- bare Cu2O (111) substrate, surface Cu atom (bonded to O, and to Cl of the adsorbate; 0.7 Å below the adsorbate-free surface's top heavy atom) beside reacted SiH2Cl2 (split into ClH2Si (on Cu and O) and Cl (on Cu)), coverage 0.81 per nm²: r²SCAN on r²SCAN+rVV10 geometries (remark: another termination may be more stable; the surface is metastable, as it has a lower form; includes a rearrangement of the slab; other products may be lower) ground-state partial charge on Cu from Bader analysis 0.50 e, QTAIM charge of Cu in the presence of the core hole, including the hole's charge 1.05 e
- cobalt (Co) in No. 225, substitutional Cu, 108-site supercell: DFT (r2SCAN) partial charge on copper from Bader analysis -0.15 e, shortest Cu-Co interatomic distance 2.50 Å, displacement of Cu from the ideal lattice site 0.00 Å, CN(Cu) 12, relaxation volume 0.2 Å^3, hydrostatic component of the elastic dipole, Tr(P)/3 0.3 eV